Task: estimate the B3LYP result for CoB in Pnma.
Answer: formation energy 0.01 eV per atom

Q: What does SCAN give for BeAlSiO4(OH) in P21/c?
A: The formation energy is -2.83 eV per atom.
Experiment gives BeAlSiO4(OH) (P21/c) a formation enthalpy of -2533 kJ/mol (euclase, 298 K).